Computed values

compound & system & theory & remark & result \\
\hline
process e⁻ + AsCl2(SH) → AsCl2 + SH⁻ (dissociative attachment, gas phase) & - & PBE0-D3(BJ)//ωB97X-D3(BJ) & not checked against measurements & Eth (thermochemical, 0 K) 0.30 eV \\
the gas-phase dissociative electron attachment e⁻ + RuI → Ru⁻ + I & - & B2GP-PLYP-D3(BJ)//ωB97X-D3(BJ) & not checked against measurements; includes a large, rough spin-orbit shift; an atom's spin-orbit lowering may be too small & Eth (thermochemical, 0 K) 1.76 eV \\
clean Si(001)-(2×1) surface with a nearby Sb atom in the nearest equivalent top site without a bond to the reaction site & reaction PH3(g) → PH2* + H* (dissociative adsorption) at the two atoms of one dimer (bare Si and bare Si), 2.36 nm² supercell & rev-vdW-DF2//r²SCAN+rVV10 & r2SCAN+rVV10 missed its lab check on barriers; the adsorbed state is at another site & activation barrier relative to the adsorbed state 0.71 eV \\
pseudomorphic Ag on Pd(110) & 2 monolayers & r²SCAN+rVV10 & the program warned about an electronic state; the slab's magnetism may be an artefact & E_vac − EF 4.20 eV; shortest interfacial bond length to substrate Pd 2.79 Å; net atomic charge from Bader analysis, per first-layer atom 0.07 e; magnitude of the Hirshfeld spin moment per top-layer atom 0.01 μ_B; top-layer d-band centroid relative to the Fermi energy -4.23 eV \\
S on Sn's site in free-standing monolayer 1T-SnS2 & - & r²SCAN+rVV10+SOC & one charge is never the lowest in HSE06 (negative U); such values missed their lab check & (2+/+) level relative to the valence band maximum 0.18 eV; (2+/+) level's depth below the conduction band minimum 1.78 eV; CTL (+2/+1) w.r.t. vacuum -6.93 eV; (+/0) level relative to the valence band maximum -0.11 eV; (+/0) level's depth below the conduction band minimum 2.06 eV; CTL (+1/0) w.r.t. vacuum -7.22 eV \\
Ta(NtBu)(NEt2)3 adsorbed on bare α-Al2O3(0001) & molecular adsorption, coverage 0.73 nm⁻² & r²SCAN+rVV10 & partly dissociated, with a bond stretched by over 18% & net QTAIM charge of the adsorbate -0.10 e; change in vacuum level on adsorption -0.81 eV \\
α-cristobalite SiO2(101) with 4.9 single silanols per nm² & reaction O-Ru(EtCp)* + H2O + H2O → O-Ru(OH)* + EtCpH + H2O (co-reactant's ligand exchange; following O-H* + Ru(EtCp)(dmpd) → O-Ru(EtCp)* + Hdmpd; the grafted Ru is bonded to one O and one OH of the surface; dmpd = 2,4-dimethylpentadienyl), 1.63 nm² cell & r²SCAN+rVV10 & this method missed its lab check on barriers; a lower path may exist; a spin crossing wasn't calculated; other bonds change too & overall energy barrier including desorption (largest rise from any state to a later one) 4.05 eV \\
isolated neutral Ni–Ru atom pair & lowest potential curve found, separated-atom asymptote set to zero & scalar-relativistic CCSD(T) & not checked against measurements; less sure, as one determinant describes the pair poorly & E_int at R = 0.8 Å 311.9 eV; E_int at R = 0.9 Å 184.0 eV; E_int at R = 1 Å 110.7 eV; E_int at R = 1.2 Å 39.84 eV; E_int at R = 1.3 Å 23.31 eV; E_int at R = 2 Å -2.106 eV \\
gas-phase dissociation YCl3(NCMe)⁺ → YCl2(NCMe)⁺ + Cl & NCMe: acetonitrile & ωB97M-V//ωB97X-D3(BJ) & not checked against measurements & energy change on dissociation at 0 K 1.26 eV \\
the gas-phase dissociative ionization e⁻ + SiHI2 → SiI2⁺ + H + 2 e⁻ & - & B2GP-PLYP-D3(BJ)//ωB97X-D3(BJ) & not checked against measurements & Eth (thermochemical, 0 K) 10.67 eV \\
pristine Cu(100) & ordered monolayer of the amine C8H19N (R-NH2 → RNH2*, R = octyl), 5.26 molecules per square nanometre, with 2 in the computational cell & r²SCAN+rVV10 on rev-vdW-DF2 geometries & this kind of calculation missed its lab check; such changes were mostly too negative & overlayer-induced change in work function ΔW -2.93 eV \\
unsupported 5-cation-layer Hf0.5Zr0.5O2 (011) slab cleaved from the monoclinic P21/c phase & Hf/Zr/Hf/Zr plane sequence, bare faces & one-shot HSE06 on r²SCAN+rVV10 orbitals and geometries & not checked against measurements; the k-mesh can miss a band edge & ionization potential (IP) at the face with the higher vacuum level 7.24 eV; surface ionization potential on the side where the vacuum level lies lower 6.85 eV; EEA on the high-vacuum-level side of the film 2.07 eV; electron affinity (E_vac − EC), lower-E_vac surface 1.67 eV; calculated energy band gap (counting any surface states) 5.17 eV \\